Simulation summary

When Al$_{2}$CaGe$_{2}$O$_{8}$ (No. 147) is calculated with SevenNet-l3i5 (machine-learned potential), the C$_{44}$ is 28.58 GPa, the maximum phonon frequency at Γ (simulation cell) is 1029 1/cm, the polycrystalline Poisson's ratio ν (Hill average) is 0.309, the longitudinal wave velocity of the polycrystalline aggregate is 6.439 km s⁻¹, the transverse acoustic velocity v$_{T}$ in polycrystalline form is 3.382 km s⁻¹ and the θ$_{D}$^el is 465.5 K.
When BaAg2Ga (R-3m) is calculated with SevenNet-l3i5 (machine-learned potential), the C$_{44}$ is 8.70 GPa, the polycrystalline Poisson's ratio ν (Hill average) is 0.372, the longitudinal wave velocity of the polycrystalline aggregate is 3.142 km s⁻¹, the transverse acoustic velocity v$_{T}$ in polycrystalline form is 1.417 km s⁻¹ and the θ$_{D}$^el is 158.2 K.
We ran DFT (PBEsol) on Ga$_{3}$In$_{3}$P$_{4}$Sb$_{2}$ (No. 156) and found that its C$_{44}$ is 26.81 GPa, its polycrystalline Poisson's ratio ν (Hill average) is 0.278, its empirical Vickers hardness estimate is 4.811 GPa, its longitudinal wave velocity of the polycrystalline aggregate is 4.553 km s⁻¹, its transverse acoustic velocity v$_{T}$ in polycrystalline form is 2.525 km s⁻¹ and its θ$_{D}$^el is 284.5 K.
We ran PET-OMat-S (machine-learned potential) on intermetallic TiTa$_{2}$W$_{5}$ (No. 139) and found that its C$_{44}$ is 61.24 GPa, its polycrystalline Poisson's ratio ν (Hill average) is 0.371, its longitudinal wave velocity of the polycrystalline aggregate is 4.425 km s⁻¹, its transverse acoustic velocity v$_{T}$ in polycrystalline form is 2.002 km s⁻¹ and its θ$_{D}$^el is 263.6 K.
We ran MACE-MPA-0 (machine-learned potential) on intermetallic Mg$_{2}$NbPd$_{3}$ (No. 123) and found that its C$_{44}$ is 73.60 GPa, its polycrystalline Poisson's ratio ν (Hill average) is 0.303, its longitudinal wave velocity of the polycrystalline aggregate is 4.903 km s⁻¹, its transverse acoustic velocity v$_{T}$ in polycrystalline form is 2.606 km s⁻¹ and its θ$_{D}$^el is 342.9 K.
When SrAg3Si2 (P6/mmm) is calculated with SevenNet-0 (machine-learned potential), the C$_{44}$ is 12.61 GPa, the polycrystalline Poisson's ratio ν (Hill average) is 0.397, the longitudinal wave velocity of the polycrystalline aggregate is 4.016 km s⁻¹, the transverse acoustic velocity v$_{T}$ in polycrystalline form is 1.659 km s⁻¹ and the θ$_{D}$^el is 202.7 K.
We ran PET-OMat-S (machine-learned potential) on the magnesium beryllium zinc sulfide MgBeZn$_{2}$S$_{4}$ (No. 160) and found that its C$_{44}$ is 26.31 GPa, its polycrystalline Poisson's ratio ν (Hill average) is 0.300, its longitudinal wave velocity of the polycrystalline aggregate is 5.938 km s⁻¹, its transverse acoustic velocity v$_{T}$ in polycrystalline form is 3.174 km s⁻¹ and its θ$_{D}$^el is 392.5 K.
We ran PET-OMAD-S (machine-learned potential) on intermetallic V$_{4}$Mo (No. 166) and found that its C$_{44}$ is 44.28 GPa, its polycrystalline Poisson's ratio ν (Hill average) is 0.428, its longitudinal wave velocity of the polycrystalline aggregate is 5.399 km s⁻¹, its transverse acoustic velocity v$_{T}$ in polycrystalline form is 1.909 km s⁻¹ and its θ$_{D}$^el is 272.1 K.
We ran PET-MAD-S 1.6 (machine-learned potential) on Ti3N (R-3c) and found that its C$_{44}$ is 88.16 GPa, its polycrystalline Poisson's ratio ν (Hill average) is 0.298, its longitudinal wave velocity of the polycrystalline aggregate is 7.556 km s⁻¹, its transverse acoustic velocity v$_{T}$ in polycrystalline form is 4.052 km s⁻¹ and its θ$_{D}$^el is 561.9 K.
When intermetallic Ag$_{2}$RhCu (No. 99) is calculated with PET-OMat-S (machine-learned potential), the C$_{44}$ is 57.50 GPa, the polycrystalline Poisson's ratio ν (Hill average) is 0.353, the longitudinal wave velocity of the polycrystalline aggregate is 4.175 km s⁻¹, the transverse acoustic velocity v$_{T}$ in polycrystalline form is 1.989 km s⁻¹ and the θ$_{D}$^el is 268.1 K.
We ran SevenNet-l3i5 (machine-learned potential) on Ge$_{2}$O$_{6}$Sn (No. 162) and found that its C$_{44}$ is 111.8 GPa, its polycrystalline Poisson's ratio ν (Hill average) is 0.260, its longitudinal wave velocity of the polycrystalline aggregate is 7.163 km s⁻¹, its transverse acoustic velocity v$_{T}$ in polycrystalline form is 4.081 km s⁻¹ and its θ$_{D}$^el is 615.4 K.
We ran PET-OMat-S (machine-learned potential) on the beryllium mercury zinc telluride BeHg$_{2}$ZnTe$_{4}$ (No. 160) and found that its C$_{44}$ is 16.74 GPa, its polycrystalline Poisson's ratio ν (Hill average) is 0.305, its longitudinal wave velocity of the polycrystalline aggregate is 3.102 km s⁻¹, its transverse acoustic velocity v$_{T}$ in polycrystalline form is 1.644 km s⁻¹ and its θ$_{D}$^el is 173.5 K.
When intermetallic RhNiAl$_{2}$ (No. 123) is calculated with SevenNet-l3i5 (machine-learned potential), the C$_{44}$ is 59.74 GPa, the polycrystalline Poisson's ratio ν (Hill average) is 0.384, the longitudinal wave velocity of the polycrystalline aggregate is 5.867 km s⁻¹, the transverse acoustic velocity v$_{T}$ in polycrystalline form is 2.542 km s⁻¹ and the θ$_{D}$^el is 363.5 K.
We ran PET-MAD-S 1.6 (machine-learned potential) on intermetallic W$_{4}$MoAl (No. 123) and found that its C$_{44}$ is 88.05 GPa, its polycrystalline Poisson's ratio ν (Hill average) is 0.316, its longitudinal wave velocity of the polycrystalline aggregate is 4.748 km s⁻¹, its transverse acoustic velocity v$_{T}$ in polycrystalline form is 2.463 km s⁻¹ and its θ$_{D}$^el is 328.3 K.
We ran PET-MAD-S 1.6+D3(BJ) (machine-learned potential) on BInN$_{2}$ (No. 122) and found that its C$_{44}$ is 178.9 GPa, its polycrystalline Poisson's ratio ν (Hill average) is 0.278, its longitudinal wave velocity of the polycrystalline aggregate is 7.940 km s⁻¹, its transverse acoustic velocity v$_{T}$ in polycrystalline form is 4.402 km s⁻¹ and its θ$_{D}$^el is 690.1 K.
When intermetallic NiCuGa$_{2}$ (No. 119) is calculated with PET-OMat-S (machine-learned potential), the C$_{44}$ is 44.38 GPa, the polycrystalline Poisson's ratio ν (Hill average) is 0.366, the longitudinal wave velocity of the polycrystalline aggregate is 4.524 km s⁻¹, the transverse acoustic velocity v$_{T}$ in polycrystalline form is 2.078 km s⁻¹ and the θ$_{D}$^el is 296.0 K.
When Pt3Pd3GeSi2 (P-62m) is calculated with PET-OMAD-S (machine-learned potential), the C$_{44}$ is 69.19 GPa, the polycrystalline Poisson's ratio ν (Hill average) is 0.397, the longitudinal wave velocity of the polycrystalline aggregate is 4.415 km s⁻¹, the transverse acoustic velocity v$_{T}$ in polycrystalline form is 1.824 km s⁻¹ and the θ$_{D}$^el is 251.7 K.
We ran PET-OMat-S (machine-learned potential) on the strontium cadmium phosphide Sr$_{2}$CdP$_{2}$ (No. 156) and found that its C$_{44}$ is 22.67 GPa, its polycrystalline Poisson's ratio ν (Hill average) is 0.240, its longitudinal wave velocity of the polycrystalline aggregate is 3.941 km s⁻¹, its transverse acoustic velocity v$_{T}$ in polycrystalline form is 2.304 km s⁻¹ and its θ$_{D}$^el is 247.5 K.
We ran SevenNet-l3i5 (machine-learned potential) on FeRhNi (I4mm) (remark: doubtful: it relaxed to a cell whose proportions differ from the given one's by over 8%) and found that its C$_{44}$ is 83.96 GPa, its polycrystalline Poisson's ratio ν (Hill average) is 0.396, its longitudinal wave velocity of the polycrystalline aggregate is 6.272 km s⁻¹, its transverse acoustic velocity v$_{T}$ in polycrystalline form is 2.601 km s⁻¹ and its θ$_{D}$^el is 380.8 K.
When C$_{2}$SiTi (No. 156) is calculated with PET-OMat-S (machine-learned potential), the C$_{44}$ is 66.61 GPa, the polycrystalline Poisson's ratio ν (Hill average) is 0.303, the longitudinal wave velocity of the polycrystalline aggregate is 9.045 km s⁻¹, the transverse acoustic velocity v$_{T}$ in polycrystalline form is 4.809 km s⁻¹ and the θ$_{D}$^el is 701.3 K.
We ran PET-OMat-S (machine-learned potential) on the rubidium sodium zinc arsenide RbNaZn$_{2}$As$_{2}$ (No. 164) and found that its C$_{44}$ is 12.77 GPa, its polycrystalline Poisson's ratio ν (Hill average) is 0.210, its longitudinal wave velocity of the polycrystalline aggregate is 3.866 km s⁻¹, its transverse acoustic velocity v$_{T}$ in polycrystalline form is 2.342 km s⁻¹ and its θ$_{D}$^el is 260.0 K.
We ran SevenNet-0 (machine-learned potential) on intermetallic Ir$_{3}$Cu (No. 123) and found that its C$_{44}$ is 68.87 GPa, its polycrystalline Poisson's ratio ν (Hill average) is 0.410, its longitudinal wave velocity of the polycrystalline aggregate is 4.383 km s⁻¹, its transverse acoustic velocity v$_{T}$ in polycrystalline form is 1.715 km s⁻¹ and its θ$_{D}$^el is 238.4 K.
When MoAs (P-6m2) is calculated with PET-OMAD-S (machine-learned potential), the C$_{44}$ is 135.8 GPa, the maximum phonon frequency at Γ (simulation cell) is 288.1 1/cm, the polycrystalline Poisson's ratio ν (Hill average) is 0.287, the longitudinal wave velocity of the polycrystalline aggregate is 5.854 km s⁻¹, the transverse acoustic velocity v$_{T}$ in polycrystalline form is 3.199 km s⁻¹ and the θ$_{D}$^el is 423.8 K.
We ran MACE-MPA-0 (machine-learned potential) on YNiRh (P-6m2) and found that its C$_{44}$ is 48.87 GPa, its polycrystalline Poisson's ratio ν (Hill average) is 0.349, its longitudinal wave velocity of the polycrystalline aggregate is 4.830 km s⁻¹, its transverse acoustic velocity v$_{T}$ in polycrystalline form is 2.327 km s⁻¹ and its θ$_{D}$^el is 293.0 K.